Computed values

formula; case; theory; remark; result
4H-silicon carbide; B(i), ground-state configuration in each charge state; DD-r2SCAN; not checked against measurements; "lowest principal value of the defect elastic dipole, q = +3, Fermi energy at the valence-band maximum (expansion positive) -6.9 eV; intermediate principal component of the defect elastic dipole in charge state +3, Fermi energy at the valence-band maximum, positive for a defect that expands the host 6.9 eV; maximum eigenvalue of the elastic dipole tensor Pij for q = +3 and EF = E_VBM (positive = expansive) 6.9 eV"
monoclinic hafnia; Si(Hf)–Cu(i) center, ground-state configuration in each charge state; r²SCAN; "the supercell may bias an open shell's anisotropy; not checked against measurements"; "lowest principal value of the defect elastic dipole, q = +2, Fermi energy at the valence-band maximum (expansion positive) -13.1 eV; intermediate principal component of the defect elastic dipole in charge state +2, Fermi energy at the valence-band maximum, positive for a defect that expands the host 2.6 eV; maximum eigenvalue of the elastic dipole tensor Pij for q = +2 and EF = E_VBM (positive = expansive) 9.2 eV"